* InGaO3 [R3c], -0.8% biaxial strain in the (0001) plane: PBE0 computed smallest direct gap 4.249 eV [experiment: unstrained InGaO3 (β-Ga2O3 type, C2/m): band gap = 3.3 eV (approximate)]